| Formula | System | Functional | Remark | Result |
|---|---|---|---|---|
| amorphous carbon-doped silicon oxide (SiCOH) with a methyl/Si molar ratio of two thirds (represented by Si27C18O45H54) | reaction Si-CH3 + H2 → Si-H + CH4 of one molecule with one Si-CH3 bond, for one 1.84 Å Si–C bond selected for low transition-state energy, attacked Si coordinated by 3 O and 1 C, leaving C by 3 H and 1 Si, at 110°, 111° and 112° to the breaking bond | rev-vdW-DF2 on r2SCAN+rVV10 geometries | the same calculation in r2SCAN+rVV10 missed its lab check on reaction energies; the glass is a bond-switching model | reaction energy (from the free gas and the empty glass, with the by-product removed to the gas, negative if favourable) 0.06 eV |
| amorphous SiOCN containing 11 atomic percent hydrogen (modeled as Si40O40N18C10H14) | one He atom, one cell's bottleneck, ring composition 11 Si, 2 C, 2 N, 7 O, center 2.25 Å from the nearest unperturbed host atom, shortest guest–host distance 2.28 Å (He–H) | r2SCAN on r2SCAN+rVV10 geometries | not checked against measurements; the glass is a bond-switching model | barrier to permeation (highest point of the easiest path through the glass, relative to the free gas) 0.06 eV; barrier to diffusion (highest point of the easiest path through the glass, relative to the lowest site) 0.06 eV |